At the r2SCAN+rVV10 level, the band of the symmetric C-H stretch of CH3 bonded to Si (one mode per cell) at the reacting site after the step SiH3CH3(g) → SiH2CH3* + H* (at the two atoms of one dimer (bare Si and bare Si)) on clean Si(001)-2×1 (2.4 nm² cell) (remark: the product may have lower forms) shows a wave number (harmonic) of 3019 cm^-1, an anharmonic frequency (Morse estimate) of 2892 cm^-1 and a harmonic wavenumber with deuterium substituted for hydrogen of 2167 cm^-1.
At the rev-vdW-DF2 level, the band of the antisymmetric C-H stretch of CH2 bonded to two C (mixed with the antisymmetric C-H stretch of CH2 bonded to C and Si; one mode per cell) at the reacting site after the step O-H* + Si(nPr)Cl3 → O-Si(nPr)Cl2* + HCl on amorphous SiO2 surface carrying 4.1 × 10¹⁴ OH/cm² (1.5 nm² per periodic cell) (remark: such values missed their lab check in r2SCAN+rVV10; one small patch, and a learned potential made the glass; the product may have lower forms) shows a wave number (harmonic) of 2952 cm^-1.